r2SCAN+rVV10 predicts that an antiparallel CdI₂-type bilayer of CaBr₂ shearing from AbC AcB into AbC BaC stacking (bottom-up stacking notation, uppercase anions) (remark: not checked against measurements) has a single-layer 2D elastic constant C11 of 24.4 N/m and a single-layer 2D elastic constant C12 of 4.8 N/m.
LDA gives a bilayer of GaSe-type GaInS2 (S-Ga-In-S from the bottom) on GaSe-type GaInS2 (S-In-Ga-S from the bottom) sliding from AbbA BccB to AbbA CaaC stacking (sites lettered from the bottom, anions in capitals) (remark: not checked against measurements) a single-layer 2D elastic constant C11 of 76.4 N/m and a single-layer 2D elastic constant C12 of 20.7 N/m.
LDA gives an antiparallel CdI₂-type bilayer of ZnBr₂ shearing from AbC AcB into AbC BaC stacking (bottom-up stacking notation, uppercase anions) (remark: not checked against measurements) a single-layer 2D elastic constant C11 of 46.5 N/m and a single-layer 2D elastic constant C12 of 16.4 N/m.